First-principles data

| formula | space group | system | method | result |
|---|---|---|---|---|
| K3ZnGa8 | I-4m2 | - | PBEsol | net magnetization 0.00 Bohr magnetons per atom |
| AcAgBi2 | P4/nmm | - | r²SCAN | phonon-limited electrical resistivity at room temperature in the lowest-resistivity direction 26.46 micro-ohm cm; resistivity anisotropy ρ_max/ρ_min 15.89; phonon contribution to the resistivity at 77 K (Ziman formula, r2SCAN meta-GGA) 9.04 micro-ohm cm; phonon-limited (1/ρ)(dρ/dT) at room temperature from r2SCAN 0.34 % per K; Drude relaxation time at room temperature (r2SCAN) 6.1 fs; unscreened plasma frequency ω_p from the r²SCAN functional 4.57 eV |
| LuHgSeI | Cmcm | - | HSE06 | calculated band gap E_g 1.43 eV |
| LiFe2NbO6 | R3 | - | a switching path (energies and Berry phases in r2SCAN+U) | ideal switching field 85.1 MV/cm |
| Tl2Cu2HfS4 | C2/m | temperature: 300 | Boltzmann equation in r2SCAN | κ_l,avg (300 K, phonon BTE, r2SCAN) 0.87 W/(m K) |
| Ni12Zn2P7 | R-3 | - | r²SCAN | atomic volume 12.2 Å^3/atom |
| Fe2Al | I4/mmm | - | r²SCAN | net magnetization 1.63 Bohr magnetons per atom |
| K2NbOBr5 | Imm2 | - | r2SCAN+rVV10 | atomic volume 29.5 Å^3/atom |
| SrLa2Ga2O7 | I4/mmm | - | r2SCAN, of the electrons alone, at long wavelengths | real part of the refractive index 2.076; refractive index anisotropy (Δn) 0.020 |
| Cs5TaCu2P4 | P21/c | temperature: 300 | Boltzmann equation in PET-MAD, on a structure that the potential relaxed and DFT didn't | average lattice thermal conductivity at room temperature from the Boltzmann transport equation with a machine-learned potential 0.23 W/(m K); κ_L along the highest-κ_L direction (BTE, MLIP, 300 K) 0.35 W/(m K); Boltzmann-transport lattice thermal conductivity κ_l along the poorest-conducting direction at room temperature from a machine-learned force field 0.16 W/(m K); κ_ph anisotropy ratio (max/min, 300 K, MLFF + BTE) 2.14; mean lattice contribution to the thermal conductivity at room temperature with all elements monoisotopic (Boltzmann equation, machine-learnt potential) 0.24 W/(m K); average fractional linewidth Γ/ω at room temperature from the phonon BTE with an ML potential 5.9 % |
| LiThTeF3 | P-6m2 | - | r²SCAN | atomic volume 18.1 Å^3/atom |
| CuPtPS2 | Cmc2_1 | - | r²SCAN | net magnetization 0.00 Bohr magnetons per atom |
| AcBr2F | P6_3/mmc | - | r2SCAN+rVV10 | net magnetization 0.00 Bohr magnetons per atom |
| KSnSb | P6_3mc | - | r2SCAN+rVV10 | static ε_r 11.9 |
| AcNiGe2Si | I4mm | - | r²SCAN | enthalpy of formation -0.58 eV atom⁻¹ |
| Sr2Pd6B | Fm-3m | - | r²SCAN | enthalpy of formation -0.57 eV atom⁻¹ |
| NbBeC | P-6m2 | - | r²SCAN | crystal density 6.72 g cm⁻³; cohesive energy of the solid 6.20 eV atom⁻¹; N(E_F) 0.372 per eV per atom |
| Li2W4O13 | C2 | - | HSE06 | calculated band gap E_g 3.03 eV |
| ThTcPO | P4/nmm | - | PBEsol, at 300 K with vibrations | finite-temperature volume V at room temperature (DFT-PBEsol, vibrations included) 16.17 Å^3/atom |
| VCO4 | Cmm2 | - | r2SCAN+D4 | net magnetization 0.00 Bohr magnetons per atom |
| Hf2BN | R-3m | - | PBEsol, fully quasi-harmonic | fully quasi-harmonic average linear thermal expansivity at room temperature using the PBEsol functional 5.8 10⁻⁶/K |
| HfTaPb5Te | P4/nmm | - | PBEsol | ω_p,min over all directions 1.95 eV; largest principal plasma frequency 5.66 eV; √⟨v_F²⟩ 6.37 10⁵ m/s; product of bulk resistivity and electron mean free path 15.5 10⁻¹⁶ Ω m²; resistivity–mean free path product along the most favorable axis 11.2 10⁻¹⁶ Ω m²; (ρλ)_max (worst axis) 68.4 10⁻¹⁶ Ω m² |
| BaYIO6 | P312 | - | r²SCAN | ε_∞ 3.14; lowest optical phonon frequency at Γ 55 cm-1; top of the phonon spectrum at Γ with the LO–TO correction applied 721 cm-1; mean polar phonon frequency 82 cm-1 |
| barium digermanide | P-3m1 | - | anisotropic Eliashberg theory in PBEsol | critical temperature within the anisotropic Migdal–Eliashberg formalism 0.0 K |
| Ca2SnGeO6 | Fm-3m | - | r²SCAN | crystal density 5.26 g cm⁻³; cohesive energy of the solid 5.21 eV atom⁻¹ |
| HgAuF5 | P-1 | - | optB86b-vdW | atomic volume 15.5 Å^3/atom |
| BiAuS2 | Fd-3m | - | r2SCAN+D4 | crystal density 9.05 g cm⁻³; energy relative to competing phases 216 meV/atom |
| MgZnSi2O6 | Pbcn | - | r2SCAN, averaged at 300 K | mean hole effective mass m_h* 10.88 m_0 |
| RuAsP | Pmn2_1 | - | r2SCAN+rVV10 | lowest optical phonon frequency at Γ 140 cm-1; top of the phonon spectrum at Γ with the LO–TO correction applied 471 cm-1; mean polar phonon frequency 234 cm-1 |
| Sn2SCl2 | Fdd2 | - | r²SCAN | calculated band gap E_g 1.61 eV |
| Mn2BiSb | P-6m2 | - | r²SCAN | crystal density 7.96 g cm⁻³; energy relative to competing phases -1 meV/atom; cohesive energy of the solid 2.96 eV atom⁻¹; N(E_F) 0.42 per eV per atom |
| ThCr2B6 | Immm | - | r²SCAN | bulk modulus 254 GPa |